{"compound": "a-InZnO (In:Zn = 5:1)", "system": "O atom (bonded to 3 In and 1 Zn at 2.01 to 2.28 Å), pristine structure from quench run 6", "method": "HSE06 on r2SCAN geometries", "remark": "such values missed their lab check; a learned potential made the glass", "quadrupole coupling C_Q of ¹⁷O [MHz]": -1.97}
{"compound": "the reaction CH3CHCH2N(CH3)CH3* → CH3CHCH2* + N(CH3)2* on Al-terminated Ni2Al3(10-11)", "method": "rev-vdW-DF2", "remark": "this method missed its lab check", "activation barrier from the adsorbed reactant [eV]": 1.19}
{"compound": "pristine (001) facet of m-HfO2", "system": "C atom (bonded to H, 2 C and Hf; one of 5 alike) of intact adsorbed HfCp(NMe2)3, adsorbate coverage of 0.95 per nm²", "method": "r2SCAN ΔSCF on r2SCAN+rVV10 geometries", "remark": "its lab check passed, but had no case like this; the surface is metastable, as it has a lower form; partly dissociated, with a bond stretched by over 18%; a bond of the surface opens", "core-level C 1s binding energy (from the vacuum level of the adsorbate-free surface, calibrated to one measured line) [eV]": 289.61}
{"compound": "CHNH2* → CHNH* + H* on Al/Cu-terminated η2-CuAl(001) (axes b < c < a)", "method": "r2SCAN+rVV10//rev-vdW-DF2", "remark": "not checked against measurements", "reaction energy (each species adsorbed separately) [eV]": -0.17}
{"compound": "SiC", "space_group": "P63mc", "system": "Nb on Si's site at the Si core of the basal 90° Shockley partial, 4H polytype, Burgers vector 1/3⟨1-100⟩, line along ⟨11-20⟩, glide plane (0001), core structure: glide set, with the double-period reconstruction, one defect per 12.3 Å of line", "method": "DFT (r2SCAN)", "remark": "not checked against measurements", "transition level above the bulk valence band (+1/0, at the core) [eV]": 1.30, "transition level above the bulk valence band (0/-1, at the core) [eV]": 2.26, "transition level above the bulk valence band (+1/0, in the bulk) [eV]": 1.78, "transition level above the bulk valence band (0/-1, in the bulk) [eV]": 2.43}
{"compound": "the gas-phase ligand exchange CrO2Cl2 + SiH3N(CH3)2 → CrO2(N(CH3)2)Cl + SiH3Cl", "method": "ωB97X-D3(BJ)", "Cr-Cl distance (reacting bond in the first reactant) [Å]": 2.11, "Cr-Cl Mayer bond order (reacting bond in the first reactant)": 1.05, "Hirshfeld charge on the Cr in the first reactant [e]": 0.70, "Si-N distance (reacting bond in the second reactant) [Å]": 1.72, "Si-N Mayer bond order (reacting bond in the second reactant)": 1.11, "Hirshfeld charge on the Si in the second reactant [e]": 0.34}
{"compound": "amorphous In-Ga-Zn-O (In:Ga:Zn = 2:1:3)", "system": "Ga atom (bonded to 5 O; 3.76 Å from the defect) at interstitial H (charge -1; as a hydroxyl; nearest metals Zn at 2.3 Å, In at 2.5 Å, Zn at 2.6 Å, In at 2.8 Å and In at 2.8 Å)", "method": "DFT (r2SCAN)", "remark": "not checked against measurements; a learned potential made the glass; it may ionize in a larger cell; metals trap two of the electrons, and in HSE06 such forms are almost never as stable as charge +1; without the cell's charged background, about 0.2 eV higher per unit of positive charge; with the core hole its sign may differ", "initial-state Ga 1s binding-energy shift (relative to its element's mean in the defect-free film) [eV]": 0.06, "initial-state Ga 1s binding-energy shift (relative to the same atom without the defect) [eV]": -0.01}
{"compound": "beta-silicon nitride", "space_group": "P63/m", "system": "complex of substitutional Mg on the Si site and substitutional Al on the Si site (Mg_Si–Al_Si), charge 0, spin 1/2, about C1 symmetry, nucleus: Al with 4 N at 1.79 to 1.96 Å, part of the defect, 4.65 Å from the atom with the most spin", "method": "hybrid DFT (HSE06)", "remark": "the isotropic part lacks core polarization", "isotropic ²⁷Al hyperfine coupling a [MHz]": -0.57, "axial ²⁷Al hyperfine coupling b (A∥ = a + 2b) [MHz]": 0.21}
{"compound": "NHN* → NH* + N* on Rh(100)", "method": "r2SCAN+rVV10//rev-vdW-DF2", "remark": "the same calculation in rev-vdW-DF2 missed its lab check", "activation barrier from the adsorbed reactant [eV]": 0.88}
{"compound": "the gas-phase protolysis PtH2(CH3)Cp + H2 → PtH3Cp + CH4", "method": "ωB97M-V//ωB97X-D3(BJ)", "remark": "this method missed its lab check on transition metals' reaction enthalpies", "reaction enthalpy at 298 K [kJ/mol]": -86.5, "Gibbs energy of reaction at 100 °C and 1 bar [kJ/mol]": -99.2, "Gibbs energy of reaction at 200 °C and 1 bar [kJ/mol]": -102.2, "Gibbs energy of reaction at 300 °C and 1 bar [kJ/mol]": -104.8, "Gibbs energy of reaction at 400 °C and 1 bar [kJ/mol]": -107.1}
{"compound": "Si2N2O", "space_group": "Cmc21", "system": "interstitial P, in the lowest form on its migration path", "method": "DFT (PBEsol)", "remark": "not checked against measurements", "lowest principal value of the elastic dipole (positive if it expands the crystal) (charge +1, Fermi level at the valence band top) [eV]": -1.7, "middle principal value of the elastic dipole (positive if it expands the crystal) (charge +1, Fermi level at the valence band top) [eV]": 2.4, "highest principal value of the elastic dipole (positive if it expands the crystal) (charge +1, Fermi level at the valence band top) [eV]": 7.5}
{"compound": "gas-phase abstraction Pt(CH3)3Cp + F → Pt(CH2)(CH3)2Cp + HF", "method": "ωB97X-D3(BJ)", "C-H distance (reacting bond in the first reactant) [Å]": 1.10, "C-H Mayer bond order (reacting bond in the first reactant)": 0.94, "Hirshfeld charge on the Pt in the first reactant [e]": 0.49, "Hirshfeld charge on the C at the reaction site in the first reactant [e]": -0.22}
{"compound": "GaN(0001), with three Cl for every four top Ga atoms", "system": "etch step *GaCl2 + HCl(g) → *GaCl2-Cl + H (on 1 N), where Cl is shared with Ga and Ga (HCl splitting its H-Cl bond), 1.05 nm² cell", "method": "r2SCAN+rVV10", "remark": "the polar slab has an unscreened field; the saddle covers only a later part of the step", "zero-point correction to the activation barrier (from the adsorbed state) [eV]": -0.05, "zero-point correction to the transition-state energy (relative to the separated reactants) [eV]": -0.01}
{"compound": "amorphous In-Ga oxide (In:Ga = 1:1)", "system": "O atom (bonded to 3 In and 1 Ga; 3.47 Å from the defect) at an O vacancy with one H 4.3 Å away (charge -1; as H on metal; the missing O was bonded to 1 In and 2 Ga; the metals nearest to the vacant site are Ga at 1.6 Å, Ga at 1.7 Å, In at 1.8 Å, Ga at 2.7 Å and Ga at 4.2 Å)", "method": "LAK on r2SCAN geometries", "remark": "such values missed their lab check; a learned potential made the glass; metals trap two of the electrons, and in HSE06 such forms are almost never as stable as charge +1", "quadrupole coupling C_Q of ¹⁷O [MHz]": -4.05}
{"compound": "palladium silicide", "space_group": "P-62m", "system": "vacancy-mediated migration of Na, on the Pd sublattice, in a pair with one Pd vacancy", "method": "RPBE on r2SCAN geometries", "remark": "the same calculation in r2SCAN missed its lab check", "activation energy of diffusion at a fixed vacancy concentration [eV]": 0.97}
{"compound": "initially bare α-MoO3(010), after replacing 3.1 O per nm² by S", "system": "surface unit cell of 1.29 nm²", "method": "r2SCAN+rVV10", "remark": "from a provisional projection; the slab may be too thin", "mean S-Mo ICOHP (added S bonded to 1 Mo) [eV]": -7.85, "mean S-Mo bond order ICOBI (added S bonded to 1 Mo)": 2.00}
{"compound": "sublimation Zr2(hmds)2(NMe2)4Cl2(s) → Zr2(hmds)2(NMe2)4Cl2(g)", "system": "molecular crystal, space group C2/c, Z = 2 in the primitive cell", "method": "PBE0-D4//rev-vdW-DF2", "remark": "the same calculation in rev-vdW-DF2 missed its lab check on differences between like compounds", "static sublimation energy (no vibrations) [kJ/mol]": 140.9, "sublimation enthalpy at 298 K (estimated as the static energy minus 2RT) [kJ/mol]": 135.9, "D4 dispersion part of the static sublimation energy [kJ/mol]": 172.0}
{"compound": "the reaction CH3CH(CH3)NCHCH* → CH3C(CH3)NCHCH* + H* on Al-terminated NiAl(100)", "method": "RPBE//rev-vdW-DF2", "activation barrier from the adsorbed reactant [eV]": 1.11}
{"compound": "interstitial B at the C54-TiSi2(001)/N-terminated TiN(111) coincidence interface", "system": "most stable interstitial site, one solute atom per 1.38 nm², matched at 7:19 surface cells, rotated by 4.2°, TiN strained by -3.1% and -3.6%, with a the shortest axis and c the longest", "method": "DFT (r2SCAN)", "remark": "not checked against measurements; an idealized interface, with no sites tried inside the TiN", "segregation energy from an interstitial site in bulk TiSi2 (negative if bound) [eV]": -0.77}
{"compound": "splitting of SiF2CH3* into co-products CH3* and SiF2* on the (111) face of platinum", "method": "harmonic transition-state theory on optB88-vdW//rev-vdW-DF2", "remark": "the same calculation in rev-vdW-DF2 missed its lab check on barriers", "log10 of the forward rate constant in s⁻¹ (200 °C)": 6.1, "log10 of the forward rate constant in s⁻¹ (300 °C)": 7.2, "log10 of the forward rate constant in s⁻¹ (400 °C)": 8.0, "log10 of the backward rate constant in s⁻¹ (300 °C, per site at unit coverages)": 4.0}
{"compound": "La at an Ta site in a-Ta50C25N25", "system": "averaged over sites", "method": "DFT (r2SCAN)", "remark": "a learned potential made the glass", "Bader charge of La [e]": 1.36, "Bader volume of La [Å³]": 17.5, "magnetic moment of La [μB]": 0, "distance from La to its nearest atom [Å]": 2.36}
{"compound": "amorphous In-Ga-Zn oxide (In:Ga:Zn = 2:3:1)", "system": "O atom (bonded to 2 Ga and 1 Zn; 2.99 Å from the defect) at an O vacancy holding one H (charge +1; as H on metal; the missing O was bonded to 3 In; nearest metals In at 2.0 Å, In at 2.1 Å, In at 2.4 Å, Ga at 3.1 Å and Zn at 3.3 Å)", "method": "DFT (r2SCAN)", "remark": "not checked against measurements; a learned potential made the glass; without the cell's charged background, about 0.2 eV higher per unit of positive charge; with the core hole its sign may differ", "initial-state O 1s binding-energy shift (relative to its element's mean in the defect-free film) [eV]": -0.52, "initial-state O 1s binding-energy shift (relative to the same atom without the defect) [eV]": -0.01}
{"compound": "Ru(Me-amd)2(CO)2 adsorbed on Ru(0001) precovered with 1.3 Me-amd per nm²", "system": "1.59 nm² cell, Me-amd: N,N'-dimethylacetamidinate", "method": "r2SCAN+rVV10//rev-vdW-DF2", "remark": "the same calculation in rev-vdW-DF2 missed its lab check on clean surfaces; the search may have missed a lower arrangement of the layer", "adsorption energy (negative if bound) [eV]": -4.97, "change in adsorption energy from the clean surface (positive if weaker) [eV]": 0.55}
{"compound": "bare Cu2O(111)", "system": "C atom (bonded to 3 H and C; one of 2 alike) of intact adsorbed Ru(EtCp)2, coverage 0.81 per nm²", "method": "HSE06 ΔSCF on r2SCAN+rVV10 geometries", "remark": "its lab check passed, but had no case like this; another termination may be more stable; the surface is metastable, as it has a lower form", "core-level C 1s binding energy (from the vacuum level of the adsorbate-free surface, calibrated to one measured line) [eV]": 290.05}